Simulation summary

crystal & space group & case & theory & result \\
\hline
Ag5Cu4 & I4/mmm & - & HSEsol & density of states within about 0.4 eV of the Fermi level 0.244 states/eV per atom \\
TiAl6 & C2/m & neutral Al-site vacancy (V_Al) (next to 10 Al and 2 Ti), 56-atom supercell & HISS & density of states within about 0.4 eV of the Fermi level 0.442 states/eV per atom \\
Cr4GeSe8 & F-43m & - & DFT (PBEsol) & density of states within about 0.4 eV of the Fermi level 0.343 states/eV per atom; spin polarisation near the Fermi level 59.97 %; largest spin moment on one atom 2.715 μB \\
Sc3P & Pnma & - & hybrid DFT (HSE06) & density of states within about 0.4 eV of the Fermi level 0.529 states/eV per atom \\